First-principles data

With DFT (r2SCAN), we obtain for LaY3O6 (R3) (+2.4% biaxial strain in the (0001) plane) a calculated Eg (direct) of 4.650 eV.